Simulation summary

Calculations on an oxygen atom occupying a fluorine lattice site (next to 1 Sc) in orthorhombic ScAg2CoF7 (Imma, #74) (on 1 of 28 sublattice sites) with r2SCANh (remark: not the ground state) yield a theoretical widest gap in the density of states around EF of 2.299 eV, a total spin moment ms of the cell of 13 μ_B and a highest spin magnetic moment among all atomic sites of 2.871 μ_B.